[r2SCAN] TiGeO₄ (I4₁md), temperature: 300, carriers: electrons, doping: 19: calculated energy gap including spin-orbit interaction = 1.85 eV
[HSE06 (with r²SCAN's spin-orbit coupling added)] rhombohedral BiAlO₃, gap: HSE06, wavelength: 589, thickness: 500: calculated energy gap including spin-orbit interaction = 3.62 eV, calculated Eg^dir − Eg (with SOC) = 0.02 eV